Computed values

According to r2SCAN ΔSCF on HSE06 geometries, a Si atom (bonded to 2 O at 1.60 to 1.63 Å, 1 N at 1.74 Å and 1 Si at 2.43 Å; 1.5 Å from the defect's centre; 1.8 Å into the amorphous SiO2 from the interface at the Si face (0001) of 4H-SiC) at an O vacancy (charge 0; 2.0 Å into the amorphous SiO2 from the interface at the Si face (0001) of 4H-SiC) in a stack of nitrided SiO2 on the 4H-SiC{0001} faces (remark: atoms' shifts narrowly missed their lab check; one small model of the interface; the frozen core made Si's shifts 12% too large in test molecules; includes this model's interface dipole) has a core-level Si 2p binding-energy shift (relative to the mean line inside the 4H-SiC without the defect) of 1.23 eV. At the HSE06 on r2SCAN+rVV10 geometries level, GaN:Mg,Ti (25 and 25 cat%, respectively), layered hexagonal structure with the layers fixed flat (zero pressure, one Ga24Mg12Ti12N48 SQS) (remark: not checked against measurements) shows a highest filled level relative to the wurtzite phase's (aligned at the anions) of 0.30 eV and a lowest empty level relative to the wurtzite phase's (aligned at the anions) of -0.30 eV. At the r2SCAN+rVV10 level, one Ti atom on free-standing graphene with a six-atom hole (one ring) whose 6 rim atoms are replaced by O (where it lands) (remark: this method missed its lab check) shows a distance from the sheet's mid-plane of 0.00 Å. At the rev-vdW-DF2 level, (CH3)3CN/Al3Ta(110) adlayer system with Al termination (surface cell area 1.4 nm²) (remark: not checked against measurements; the surface itself rearranges; may be far too high, as forms that rebuild the surface were set aside) shows a mean formation energy per adsorbate (5.0 per nm², against CH4(g), NH3(g) and H2(g)) of 3.20 eV. At the transition-state theory on optB88-vdW//r2SCAN+rVV10 level, the reaction Si-H* + Ru(EtCp)(dmpd) → Si-Ru(EtCp)* + Hdmpd (Ru(EtCp)(dmpd) = (2,4-dimethylpentadienyl)(ethylcyclopentadienyl)ruthenium) on Si(100)-(2×1), with one H on each dimer atom (1.18 nm² cell, gas at 10 Pa) (remark: not checked against measurements) shows a Arrhenius activation energy of desorption of the gaseous product (250 °C) of 1.64 eV and a log10 of the rate constant of desorption of the gaseous product in s⁻¹ (250 °C) of 4.0. At the DD-r2SCAN level, interstitial Ag in α-quartz SiO2 in P3221 (net spin 0 μB at charge +1 and 1 μB at charge 0) (remark: one charge is never the lowest (negative U)) shows a mass-weighted displacement ΔQ between the charge states (+1/0) of 11.52 amu^½ Å and a largest displacement of an atom between the charge states (+1/0) of 0.91 Å. According to LAK on r2SCAN geometries, an In atom (bonded to 5 O; to 6 O without the defect; 2.35 Å from the defect) at an O vacancy holding two H (charge +2; as one H on metal and a hydroxyl; the missing O was bonded to 3 In and 1 Ga; nearest metals Ga at 1.8 Å, In at 2.3 Å, In at 2.3 Å, In at 2.3 Å and In at 3.5 Å) in amorphous In-Ga-Zn oxide (In:Ga:Zn = 5:1:3) (remark: such values missed their lab check, which had only other elements; a learned potential made the glass) has a quadrupole coupling C_Q of ¹¹⁵In of 151 MHz. According to ωB97M(2)//PBE0-D3(BJ), the gas-phase reaction Te(OEt)2 + NH3 → Te(NH2)(OEt) + EtOH (remark: not checked against measurements; the barrier from the reactants' complex may be much higher) has an activation enthalpy at 298 K (one step, from separated reactants) of 78.7 kJ/mol. According to rev-vdW-DF2//r2SCAN+rVV10, the reaction 1/2 I2(g) → I(surface) on I/Pt(111) with 3.7 I atoms nm⁻² adsorbed on the originally clean surface (0.80 nm² surface cell) (remark: r2SCAN+rVV10 missed its lab check; r2SCAN+rVV10's magnetism here may be an artefact) has a mean reaction energy (from zero up to this coverage) of -1.70 eV and a mean reaction energy (from 1.2 per nm² up to this coverage) of -1.63 eV. According to harmonic transition-state theory on rev-vdW-DF2, the elementary step MoO(CH3)Cl* + * → MoOCl* + CH3* on Mo(110) (remark: this method missed its lab check on barriers; an earlier saddle may be higher) has a log10 of the forward rate constant in s⁻¹ (200 °C) of 12.1, a log10 of the forward rate constant in s⁻¹ (300 °C) of 12.2, a log10 of the forward rate constant in s⁻¹ (400 °C) of 12.2 and a log10 of the backward rate constant in s⁻¹ (300 °C, per site at unit coverages) of 6.6. According to HSE06 ΔSCF on r2SCAN+rVV10 geometries, an N atom (in C7H14HfN3; bonded to 2 C and Hf; accepting an H bond from N) of the adsorbed product of the step N-Hf(C5H5)(NMe2)2* + N2H4 → N-Hf(C5H5)(NMe2)(NHNH2)* + HNMe2 (earlier: HfCp(NMe2)3 binds at N-H and loses NMe2 as HNMe2) on β-Si3N4 (0001) with surface densities of 6.0 nm⁻² for NH2 and 6.0 nm⁻² for NH (at a coverage of 0.67/nm²) (remark: its lab check passed, but had no case like this; the product may have lower forms) has a core-level N 1s binding energy (from the vacuum level of the adsorbate-free surface, calibrated to one measured line) of 401.66 eV and a core-level N 1s binding-energy shift (relative to the substrate's own line) of 1.22 eV. According to RPBE//rev-vdW-DF2, H2O(ads) on O-precovered Ir(111) with an O areal density of 9.7 × 10^14 cm⁻² (surface cell area 1.03 nm²) (remark: the same calculation in rev-vdW-DF2 missed its lab check on clean surfaces; the layer rearranges into a higher form than its reference, and a lower one may exist; the search may have missed a lower arrangement of the layer) has an adsorption energy (negative if bound) of 0.20 eV and a change in adsorption energy from the clean surface (positive if weaker) of 0.28 eV. According to CCSD(T)//ωB97X-D3(BJ), the gas-phase dissociative ionization e⁻ + SiH2FBr → SiH2F + Br⁺ + 2 e⁻ (remark: not checked against measurements) has a thermochemical threshold energy at 0 K of 15.79 eV. At the LDA on r2SCAN+rVV10 geometries level, Y substituting for Hf paired with an O vacancy at the 180° domain wall on (010) in polar orthorhombic (Pca2₁) HfO2 (sign change of the tetragonal order parameter at a locally Pbca wall, polar sheets in register, charge +1 defect at (x, y, z) = (0, 0, 0) and (-0.25, -0.25, -0.25) of the nonpolar parent cell, 3-fold O site, one such defect every 53 Å² of wall, O crosses the metal plane during wall migration) (remark: not checked against measurements; a well on the path isn't counted; uncorrected for its images' field, which can attract the wall) shows a highest overall climb for the wall to pass the defect (easier direction) of 0.908 eV and a highest overall climb for the wall to pass the defect (harder direction) of 1.561 eV. At the r2SCAN meta-GGA level, cubic zinc telluride shows a lattice constant a of 6.114 Å. When it is measured, a = 6.104 Å (300 K). According to B2GP-PLYP-D3(BJ)//ωB97X-D3(BJ), gaseous Si(iPr)4 (name: tetraisopropylsilane) (remark: not checked against measurements) has a vertical ionization energy of 9.00 eV and an adiabatic ionization energy of 8.16 eV.